First-principles data

HISS predicts that H_i near the m-HfO2(001)/a-SiO2 interface (3.4 Å from interface 2 in a-SiO2, bonded to 1 O for q = +1 and to 1 Si for q = -1) (remark: one site in one model; shallow levels aren't counted; its depth differs with its charge) has a lowest-energy charge state with the Fermi level at the valence-band maximum of monoclinic HfO2 of 1 e and an equilibrium charge state q for EF at the monoclinic HfO2 CBM of -1 e.